wurtzite AlN containing 8.33 at.% yttrium relative to total cations (film orientation (0001), biaxial strain +2%, one Al44Y4N48 SQS, switching path: uniform, via layered hexagonal) was studied in r²SCAN+rVV10, where its ferroelectric polarization Ps along c, half of the total reversal 2P_s equals 116.9 μC/cm², its average displacement of the anions with respect to the cations equals 1.076 Å and its effective charge per anion over the polarisation reversal path equals -3.03 e.
Within PBEsol, wurtzite ZnS containing 4.17 at.% magnesium relative to total cations (cell relaxed to zero stress, single Zn46Mg2S48 SQS, all units switched together via the layered hexagonal phase) is found to have a ferroelectric polarization Ps along c, half of the total reversal 2P_s of 64.0 μC/cm².